Mo(CO)6 adsorbed on Mo(110) precovered with 9.1 CO per nm², 1.75 nm² cell by r2SCAN+rVV10//rev-vdW-DF2 (remark: a rough estimate, and no saddle; the path's top lies elsewhere) => energy to press the molecule through the layer, relative to the gas -0.09 eV
Ru(acac)2(CO)2 adsorbed on Ru(0001) precovered with 1.9 acac per nm², 1.59 nm² cell, acac: acetylacetonate by r2SCAN+rVV10//rev-vdW-DF2 (remark: a rough estimate, and no saddle) => energy to press the molecule through the layer, relative to the gas 0.12 eV
adsorbed SiH<sub>4</sub> on the Si-terminated (111) surface of C54-phase TiSi<sub>2</sub> at a N(CH<sub>3</sub>)<sub>2</sub> precoverage of 3.7 nm⁻², A = 1.36 nm² by r2SCAN+rVV10//rev-vdW-DF2 (remark: a rough estimate, and no saddle) => energy to press the molecule through the layer, relative to the gas 0.19 eV
Al(C2H5)3 adsorbed on Al-terminated θ-CuAl2(001) precovered with 6.2 C2H5 per nm², 1.46 nm² cell by RPBE//rev-vdW-DF2 (remark: a rough estimate, and no saddle; the path's top lies elsewhere) => energy to press the molecule through the layer, relative to the gas 3.51 eV
H<sub>2</sub>* on Al/Ni-terminated NiAl(110) precovered with 8.5 Cl*/nm², A = 0.94 nm² by rev-vdW-DF2 (remark: a rough estimate, and no saddle) => energy to press the molecule through the layer, relative to the gas 0.78 eV